Computed values

compound; system; method; remark; reorganization energy in charge state +3, from the optimized geometry of charge state +2 [eV]; reorganization energy in charge state +2, from the optimized geometry of charge state +3 [eV]
monoclinic hafnium dioxide; N substituting for O (N_O), on O bonded to 3 Hf at 2.08 Å on average, magnetization 0 μB per cell at charge +3 and 1 μB per cell at charge +2, not the lowest-energy form at charge +2; DFT (r2SCAN); "one charge is never the lowest (negative U); a lower electronic state was found; such values missed their lab check"; 1.31; 3.74